Simulation summary

Within PBEsol, TaNbN2 (space group P-3m1) is found to have a density of states within about 0.2 eV of the Fermi energy of 0.274 states/eV per atom.

Within PBE, the (100) surface of Cs2ZrPAs (space group Immm) (7.8 Å film) is found to have a density of states within about 0.2 eV of the Fermi energy of 1.035 states/eV per atom.

Within PBE, the (100) surface of Ti3NbN4 (space group I4/mmm) (4.3 Å film) is found to have a density of states within about 0.2 eV of the Fermi energy of 0.527 states/eV per atom.

Within PBEsol, PtCu2 (space group C2/m) is found to have a density of states within about 0.2 eV of the Fermi energy of 0.491 states/eV per atom.